DFT results

We ran RPA on r²SCAN's orbitals on an K atom inserted into amorphous Sc2O3 (q = +1, cell-to-cell mean) (remark: not checked against measurements; a learned potential made the glass; a lower path may be missing; from 1 of 2 cells) and found that its change from r2SCAN in the barrier to migrate 10 Å from its lowest site is 0.10 eV.